First-principles data

## TaRh2 in Cmmm, orthorhombic, under biaxial strain of +1.6% in the (001) plane
PBEsol results
remark: without LO-TO splitting
highest zone-center phonon: 234 cm-1